DFT results

crystal	system	functional	remark	result
bare (110) face of molybdenum	reaction MoCl5 → MoCl4* + Cl* at a full inhibitor layer of pinacolborane (bound by HBpin → BC6H12O2* + ½ H2; 2.6 per nm²), 1.54 nm² cell, gas at 10 Pa	transition-state theory on rev-vdW-DF2//r²SCAN+rVV10	not checked against measurements; each molecule is taken to wait as the bound ion; from a constrained structure, not a true saddle; other bonds change too; the top may be a constrained point on the way into the layer; with estimated vibrations	log10 of the rate constant of the reverse reaction in s⁻¹ at 400 °C -15.3
Si(110) slab with one H adsorbed on each Si atom of the top layer	(cyclopentadienyl)tris(dimethylamido)hafnium adsorbed, 1.25 nm² cell	ωB97M-V//r²SCAN+rVV10	not checked against measurements	E_ads of the molecule (negative = bound) -0.74 eV
bare TiN(100) versus amorphous SiO2 with 4.1 OH per nm²	initial uptake of dimethylbis(methylcyclopentadienyl)hafnium with no inhibitor, precursor at 10 Pa	transition-state theory on rev-vdW-DF2//r²SCAN+rVV10 (no better than guessing on published processes)	this method missed its lab check on sticking probabilities; first steps on ideal surfaces, not a film's selectivity; one patch of a glass that a learned potential made; the limits are for a further step that takes 1 s or no time; the slab has a lower form; this approach missed its lab check on selectivity; uptake on TiN(100) may be too high	lower bound on log10 of the TiN(100):SiO2 uptake-rate ratio at 150 °C -10.1; lower bound on log10 of the TiN(100):SiO2 uptake-rate ratio at 250 °C -8.1; lower bound on log10 of the TiN(100):SiO2 uptake-rate ratio at 350 °C -6.7; upper bound on log10(r_TiN(100)/r_SiO2) at 150 °C -6.9; upper bound on log10(r_TiN(100)/r_SiO2) at 250 °C -5.5; upper bound on log10(r_TiN(100)/r_SiO2) at 350 °C -4.5
bare (0001) face of ruthenium	tricarbonyl(trimethylenemethane)ruthenium adsorbed on a full inhibitor layer of butyltrihydroxysilane (bound by Si(nBu)(OH)3 → SiC4H11O3* + ½ H2; 5.1 per nm²), less one molecule per cell,, 1.57 nm² cell	r²SCAN+rVV10	not checked against measurements; the reference layer relaxed to a lower form	E_ads of the molecule (negative = bound) -0.56 eV
bare (110) face of tungsten	reaction Hf(NMe2)4 → Hf(NMe2)3* + NMe2* (Hf(NMe2)4 = tetrakis(dimethylamido)hafnium) at a full inhibitor layer of (dimethylamino)dimethyl(3,3,3-trifluoropropyl)silane (bound by SiMe2(C2H4CF3)(NMe2) → SiC6H13NF3* + CH3*; 1.3 per nm²), 1.48 nm² cell	rev-vdW-DF2//r²SCAN+rVV10	not checked against measurements; the inhibitors move aside, over an unknown barrier	ΔE_rxn (separated reactants → adsorbed products) -0.36 eV
bare Cu(111)	reaction RuO4 → RuO3* + O* at a full inhibitor layer of isopropanol (bound by iPrOH → C3H7O* + ½ H2; 3.4 per nm²), 1.48 nm² cell	optB88-vdW//r²SCAN+rVV10	not checked against measurements; the inhibitors move aside, over an unknown barrier	saddle-point energy relative to the isolated reactants -1.91 eV; ΔE‡ (from the adsorbed state) 0.88 eV; transition-state energy difference between the inhibited and uninhibited surfaces (inhibited − uninhibited, each at its best site) -0.01 eV; ΔE_rxn (separated reactants → adsorbed products) -2.53 eV
clean CoSi2(111) whose top three atomic planes are Si, Co and Si, in that order	reaction Hf(NMe2)4 → C8H23HfN4* + H* (by C-H scission; Hf(NMe2)4 = tetrakis(dimethylamido)hafnium) at a full inhibitor layer of (dimethylamino)trimethylsilane (bound by SiMe3(NMe2) → SiC5H14N* + H*; 2.7 per nm²), less one molecule per cell,, 1.10 nm² cell	r²SCAN+rVV10	not checked against measurements	saddle-point energy relative to the isolated reactants 0.33 eV; ΔE‡ (from the adsorbed state) 1.50 eV; transition-state energy difference between the inhibited and uninhibited surfaces (inhibited − uninhibited, each at its best site) 2.94 eV; ΔE_rxn (separated reactants → adsorbed products) -0.43 eV
clean (100)-oriented TiN surface	reaction [C6H6N]* + TiI4 → I* + [C6H6N]TiI3* at a full inhibitor layer of aniline (bound by aniline → C6H6N* + ½ H2; 4.5 per nm²), 1.78 nm² cell, gas at 10 Pa	transition-state theory on optB88-vdW//r²SCAN+rVV10	not checked against measurements; a higher saddle may lie on the way; from a constrained structure, not a true saddle; with estimated vibrations	Arrhenius activation energy at 400 °C, relative to the adsorbed state 2.29 eV; base-10 logarithm of the unimolecular rate constant from the adsorbed state in s⁻¹ at 400 °C -4.9; log10(r_fwd / s⁻¹) per site at 400 °C, reverse reaction neglected -14.6
a-SiO2 with a surface OH coverage of 4.1 per nm²	HfCl4 adsorbed on a full inhibitor layer of phenylphosphonic acid (bound by PhPO3H2 + OH* → PC6H6O3* + H2O; 3.4 per nm²), 1.45 nm² cell	transition-state theory on rev-vdW-DF2//r²SCAN+rVV10	not checked against measurements; one patch of a glass that a learned potential made; the slab has a lower form; with estimated vibrations	activation energy for molecular desorption from the Arrhenius equation at 250 °C 1.16 eV; log10(k_des/s⁻¹) for molecular desorption at 150 °C 4.2; log10(k_des/s⁻¹) for molecular desorption at 250 °C 6.8; log10(k_des/s⁻¹) for molecular desorption at 350 °C 8.6
β-Si3N4(0001) with 6.0 OH and 6.0 NH per nm², carrying the product of O-H* + Ru(acac)2(CO)2 → O-Ru(acac)(CO)2* + Hacac	reaction Ru(acac)(CO)2* + H2 → RuH(CO)2* + Hacac, 1.50 nm² cell	r²SCAN+rVV10	the precursor's own reaction is doubtful; the slab has a lower form	q_Bader of the reacting Ru atom at the transition state 1.22 e
monoclinic HfO2(001) after amination to coverages of 3.8 nm⁻² bridging NH2 and 3.8 nm⁻² bridging OH	Mo(CO)6 adsorbed, 1.06 nm² cell	HSE06-D3(BJ)//r²SCAN+rVV10	not checked against measurements; the slab has a lower form	E_ads of the molecule (negative = bound) -0.76 eV
bare (0001) face of cobalt	reaction [C4H7O]* + MoCl5 → Cl* + [C4H7O]MoCl4* at a full inhibitor layer of butanal (bound by butanal → C4H7O* + ½ H2; 6.1 per nm²), less one molecule per cell,, 1.47 nm² cell	r²SCAN+rVV10	not checked against measurements; the reference layer relaxed to a lower form	ΔE_rxn (separated reactants → adsorbed products) -1.55 eV
amorphous Al2O3 with 7.2 OH per nm²	reaction O-H* + MoF6 → O-MoF5* + HF at a full inhibitor layer of bis(dimethylamino)dimethylsilane (bound by SiMe2(NMe2)2 + H* → SiC4H12N* + C2H7N; 1.8 per nm²), 1.11 nm² cell, gas at 10 Pa	transition-state theory on optB88-vdW//r²SCAN+rVV10	not checked against measurements; from a constrained structure, not a true saddle; one patch of a glass that a learned potential made; the slab has a lower form; the top may be a constrained point on the way into the layer; with estimated vibrations	log10 of the site-normalised net rate (s⁻¹) at 250 °C, parallel reactions not considered 0.2
amorphous MoO3 with 4.1 OH per nm² (a model of molybdenum's native oxide), carrying the product of O-H* + MoF6 → O-MoF5* + HF	reaction MoF5* + H2 → MoHF4* + HF, 1.46 nm² cell	HSE06-D3(BJ)//r²SCAN+rVV10	not checked against measurements; from a constrained structure, not a true saddle; one patch of a glass that a learned potential made; the precursor's own reaction is doubtful	ΔE‡ (from the adsorbed state) 1.56 eV; saddle-point energy relative to the isolated reactants 1.48 eV
bare (110) face of tantalum	reaction Hf(NMe2)4 → HfC6H18N3* + C2H5N* + H* (in which further bonds part too; Hf(NMe2)4 = tetrakis(dimethylamido)hafnium), 1.23 nm² cell	RPBE//r²SCAN+rVV10	r2SCAN+rVV10 missed its lab check on barriers	ΔE‡ (from the adsorbed state) 0.61 eV; saddle-point energy relative to the isolated reactants 0.51 eV
bare Pt(111)	reaction C2H3O2* + H2 → AcOH + H* at a full inhibitor layer of acetic acid (bound by AcOH → C2H3O2* + ½ H2; 7.2 per nm²), 1.67 nm² cell	rev-vdW-DF2//r²SCAN+rVV10	r2SCAN+rVV10 missed its lab check on layers' densities and losses; a bond of the adsorbed molecule is much longer than in the gas	ΔE‡ (from the adsorbed state) 0.18 eV
La2O3(0001) (hexagonal, hydroxylated, 10.0 OH/nm²)	reaction O-H* + Ru(EtCp)2 → O-Ru(EtCp)* + EtCpH (Ru(EtCp)2 = bis(ethylcyclopentadienyl)ruthenium) at a full inhibitor layer of aniline (bound by aniline + OH* → C6H6N* + H2O; 3.3 per nm²), less one molecule per cell,, 1.20 nm² cell	HSE06-D3(BJ)//r²SCAN+rVV10	not checked against measurements; the slab has a lower form; the surface has many forms, and lower ones may exist	saddle-point energy relative to the isolated reactants 1.98 eV; ΔE‡ (from the adsorbed state) 3.04 eV; transition-state energy difference between the inhibited and uninhibited surfaces (inhibited − uninhibited, each at its best site) 0.65 eV
Co native oxide surface model: wurtzite CoO(0001), 5.7 OH/nm², all bridging	reaction [C2H5O]* + Hf(NMe2)4 → NMe2* + [C2H5O]Hf(NMe2)3 (Hf(NMe2)4 = tetrakis(dimethylamido)hafnium) at a full inhibitor layer of ethanol (bound by EtOH + OH* → C2H5O* + H2O; 5.7 per nm²), 1.40 nm² cell, gas at 10 Pa	transition-state theory on optB88-vdW//r²SCAN+rVV10	not checked against measurements; an unconfirmed saddle; this method nearly closes the oxide's gap; with estimated vibrations	Arrhenius activation energy at 250 °C, relative to the adsorbed state 2.12 eV; base-10 logarithm of the unimolecular rate constant from the adsorbed state in s⁻¹ at 250 °C -10.6; log10 of the reactive uptake coefficient at 250 °C -22.3
a-InGaZnO4 with a surface OH coverage of 6.9 per nm²	reaction O-H* + Hf(MeCp)2Me(OMe) → O-Hf(MeCp)2Me* + MeOH (Hf(MeCp)2Me(OMe) = methoxo(methyl)bis(methylcyclopentadienyl)hafnium), 1.16 nm² cell, gas at 10 Pa	transition-state theory on r²SCAN+rVV10	this method missed its lab check on sticking probabilities; one patch of a glass that a learned potential made; the slab has a lower form; with estimated vibrations	log10 of the site-normalised net rate (s⁻¹) at 150 °C, parallel reactions not considered 4.1; log10 of the site-normalised net rate (s⁻¹) at 250 °C, parallel reactions not considered 4.1; log10 of the site-normalised net rate (s⁻¹) at 350 °C, parallel reactions not considered 3.6; log10 of the site-normalised net rate (s⁻¹) at 450 °C, parallel reactions not considered 2.7
4H-SiC(0001) surface with each outermost Si atom capped by a single H	reaction Si-H* + Hf(OtBu)4 → Si-OtBu* + HfH(OtBu)3 (Hf(OtBu)4 = tetrakis(tert-butoxo)hafnium), 1.56 nm² cell	rev-vdW-DF2//r²SCAN+rVV10	r2SCAN+rVV10 missed its lab check on barriers; a lower path may exist; on the hexagonally stacked one of this polytype's two terraces	ΔE‡ (from the adsorbed state) 3.01 eV; saddle-point energy relative to the isolated reactants 2.35 eV
bare Si0.5Ge0.5(100), with buckled dimers (p(2×2))	reaction Si3H8 → SiH(SiH3)2* + H*, 1.22 nm² cell	rev-vdW-DF2//r²SCAN+rVV10	not checked against measurements; one random arrangement of the alloy	ΔE_rxn (separated reactants → adsorbed products) -2.10 eV
bare TaN(100) (cubic, distorted)	(cyclopentadienyl)trimethoxohafnium adsorbed, 1.54 nm² cell, gas at 10 Pa	transition-state theory on r²SCAN+rVV10	not checked against measurements; a structure isn't fully relaxed; the ideal slab's distortion is peculiar to this cell	base-10 logarithm of the equilibrium fractional coverage of the intact adsorbate at 250 °C, without reactions 0.0
rutile SnO2(110) with 4.7 nm⁻² terminal OH and 4.7 nm⁻² bridging OH	reaction O-H* + MoO2Cl2 → O-MoOCl2(OH)*, 1.29 nm² cell, gas at 10 Pa	transition-state theory on rev-vdW-DF2//r²SCAN+rVV10	this method missed its lab check on sticking probabilities; a lower path may exist; other bonds change too; sensitive to the slab's thickness; the product can fall back, so it assumes a further step that takes 1 s; the product is barely a minimum; with estimated vibrations	log10 of the site-normalised net rate (s⁻¹) at 150 °C, parallel reactions not considered -6.5; log10 of the site-normalised net rate (s⁻¹) at 250 °C, parallel reactions not considered -7.9; log10 of the site-normalised net rate (s⁻¹) at 350 °C, parallel reactions not considered -8.8; log10 of the site-normalised net rate (s⁻¹) at 450 °C, parallel reactions not considered -9.4